DFT results

Crystal; Symmetry; System; Method; Result
Sr2CaLaIr; P4/mmm; 193Ir Mössbauer spectrum; r²SCAN; isomer shift against Ir metal (Ir) 3.39 mm/s
CaRhN; P4/mmm; -; r²SCAN; "colour CIELAB (L*) 83; colour CIELAB (a*) -2; colour CIELAB (b*) 7; colour CIELAB (C*) 8"
tetragonal Cu₂GaSiY; I4mm; -; r²SCAN; "unscreened plasma energy of free electrons 6.03 eV; least unscreened plasma energy over polarisations 5.46 eV; lowest plasmon 14.90 eV; plasmonic quality −ε1/ε2 at 633 nm 0.01; sunlight absorbed by an opaque piece 41 %; daylight through a 10 nm film 34 %"
triclinic Cs₄P₆S₁₈Th₂; P1̄; -; r2SCAN+rVV10; "nearest neighbours (P–S) 1.97 Å; nearest neighbours (Th–S) 2.83 Å; nearest neighbours (Cs–S) 3.44 Å"